DFT results

With WC, we obtain for Ca3La2 [R-3m] a mean density of states in a window of roughly ±0.2 eV centred on EF of 1.433 states/eV per atom.

Calculations on MnFe2ZnN [P4/mmm] with r2SCAN yield a mean density of states in a window of roughly ±0.2 eV centred on EF of 0.463 states/eV per atom, a DOS spin polarization near EF of -66.66 % and a highest spin moment of any atom of 3.222 μB.

With optB88-vdW, we obtain for InGa2Si [Pmmm] (remark: doubtful: the k-mesh, or the interpolation on it, may be too coarse) a mean density of states in a window of roughly ±0.2 eV centred on EF of 0.439 states/eV per atom and a mean carrier speed at the Fermi energy of 9.102 10⁵ m/s.

With vdW-DF3-opt2, we obtain for Ge3S4Te2 [P3m1] a mean density of states in a window of roughly ±0.2 eV centred on EF of 0.453 states/eV per atom.